Computed values

At the HSE level, ZnS2O6F2 in P-3 shows a calculated band gap of 7.37 eV.